| Crystal | Space group | Case | Theory | Remark | Result |
|---|---|---|---|---|---|
| PdSe2Tl2 | Pbam | relaxed using the r2SCAN functional, c the shortest axis and b the longest | r2SCAN meta-GGA | without dispersion, so weakly bound layers or chains may lie too far apart; its Fermi surface is small, so slight doping could change this greatly; it has a gap, or nearly one, in some functional, so may be no metal | G/A (ballistic) across (001) 0.0103 ×10¹⁵ S/m²; G/A (ballistic) across (100) 0.00717 ×10¹⁵ S/m²; G/A (ballistic) across (010) 0.0118 ×10¹⁵ S/m²; G/A (ballistic) across (110) 0.00873 ×10¹⁵ S/m²; G/A (ballistic) across (101) 0.00964 ×10¹⁵ S/m²; G/A (ballistic) across (011) 0.0106 ×10¹⁵ S/m² |
| CuSb3Ti5 | P6_3/mcm | r2SCAN-relaxed structure | r2SCAN meta-GGA | - | G/A (ballistic) across (0001) 0.443 ×10¹⁵ S/m²; G/A (ballistic) across (10-10) 0.249 ×10¹⁵ S/m²; G/A (ballistic) across (11-20) 0.253 ×10¹⁵ S/m²; G/A (ballistic) across (10-11) 0.393 ×10¹⁵ S/m² |
| NiP | Pbca | after r2SCAN structural relaxation, unit cell with a < c < b | r2SCAN meta-GGA | - | G/A (ballistic) across (001) 0.269 ×10¹⁵ S/m²; G/A (ballistic) across (100) 0.263 ×10¹⁵ S/m²; G/A (ballistic) across (010) 0.304 ×10¹⁵ S/m²; G/A (ballistic) across (110) 0.280 ×10¹⁵ S/m²; G/A (ballistic) across (101) 0.273 ×10¹⁵ S/m²; G/A (ballistic) across (011) 0.285 ×10¹⁵ S/m² |
| LuNiGa4 | Cmcm | r2SCAN structure, axes a < c < b | r2SCAN meta-GGA | - | G/A (ballistic) across (001) 0.501 ×10¹⁵ S/m²; G/A (ballistic) across (100) 0.569 ×10¹⁵ S/m²; G/A (ballistic) across (010) 0.355 ×10¹⁵ S/m²; G/A (ballistic) across (110) 0.557 ×10¹⁵ S/m²; G/A (ballistic) across (101) 0.549 ×10¹⁵ S/m²; G/A (ballistic) across (011) 0.476 ×10¹⁵ S/m² |
| LiLuSn | P6_3mc | r2SCAN-relaxed structure | r2SCAN meta-GGA | - | G/A (ballistic) across (0001) 0.125 ×10¹⁵ S/m²; G/A (ballistic) across (10-10) 0.145 ×10¹⁵ S/m²; G/A (ballistic) across (11-20) 0.147 ×10¹⁵ S/m²; G/A (ballistic) across (10-11) 0.139 ×10¹⁵ S/m² |
| CrB-type AlHf | - | after r2SCAN structural relaxation, unit cell with a < c < b | LAK | - | G/A (ballistic) across (001) 0.441 ×10¹⁵ S/m²; G/A (ballistic) across (100) 0.834 ×10¹⁵ S/m²; G/A (ballistic) across (010) 0.409 ×10¹⁵ S/m²; G/A (ballistic) across (110) 0.816 ×10¹⁵ S/m²; G/A (ballistic) across (101) 0.747 ×10¹⁵ S/m²; G/A (ballistic) across (011) 0.436 ×10¹⁵ S/m² |
| MgRu2Sc3 | P4/mmm | r2SCAN-relaxed structure | LAK | - | G/A (ballistic) across (001) 0.517 ×10¹⁵ S/m²; G/A (ballistic) across (100) 0.522 ×10¹⁵ S/m²; G/A (ballistic) across (110) 0.591 ×10¹⁵ S/m²; G/A (ballistic) across (101) 0.561 ×10¹⁵ S/m²; G/A (ballistic) across (111) 0.602 ×10¹⁵ S/m² |
| Ge3LuNi | Cmmm | relaxed using the r2SCAN functional, c the shortest axis and b the longest | LAK | - | G/A (ballistic) across (111) 0.405 ×10¹⁵ S/m² |